r2SCAN meta-GGA run on monoclinic ordered Mg0.6Zn0.4O (space group No. 12), (010)-plane biaxial strain: +1.5% (remark: without LO-TO splitting) finished: top zone-centre optical mode = 557 cm^-1
HISS run on Ga2Al2As3Sb (space group C2), -2% biaxial strain in the (001) plane (remark: without LO-TO splitting) finished: top zone-centre optical mode = 380 cm^-1
PET-MAD-S 1.6 (machine-learned potential) run on hexagonal MoN2 (space group No. 187), (0001)-plane biaxial strain: -2% (remark: without LO-TO splitting) finished: top zone-centre optical mode = 1498 cm^-1
r2SCAN meta-GGA run on tetragonal AsLiNa2Se4 (space group No. 82) (remark: without LO-TO splitting) finished: top zone-centre optical mode = 372 cm^-1